Computed values

[r2SCAN+rVV10] monoclinic PtTe4V [#10]: net magnetization = 0.00 μB per atom
[r2SCAN meta-GGA] triclinic Fr2Np3O14Te2 [#2]: net magnetization = 0.00 μB per atom
[r2SCAN meta-GGA] Zr2MnPd9 [P4/mmm]: net magnetization = 0.37 μB per atom
[r2SCAN meta-GGA] orthorhombic AlBa5Ir2O11 [#62]: net magnetization = 0.00 μB per atom